{"formula": "Nb3WCN3(11-20) surface", "sg": "P3m1, #156", "case": "7.3 Å thick film", "xc": "DFT-PBEsol", "work function [eV]": 4.23}
{"formula": "MnP-type PdGe", "sg": "Pnma", "xc": "DFT-PBEsol", "density of states within about 0.2 eV of the Fermi level [states/eV per atom]": 0.254}